Computed values

r2SCAN+rVV10 gives Sn5PSe4 (I4/mmm, tetragonal) (remark: metallic, and in good metals electrons carry most of the heat) a B/G ratio of 2.15, a longitudinal sound velocity of 3.79 km/s, a vt of 2.03 km/s, a mean sound velocity vm of 2.27 km/s, a Debye temperature of 229 K and a minimum lattice thermal conductivity κ_min of 0.50 W m-1 K-1. r2SCAN+U predicts that KNaWF6 (P-31c, trigonal) has a ⟨q_Bader⟩(K) of 0.92 e, a ⟨q_Bader⟩(Na) of 0.91 e, a ⟨q_Bader⟩(W) of 2.73 e and a ⟨q_Bader⟩(F) of -0.76 e.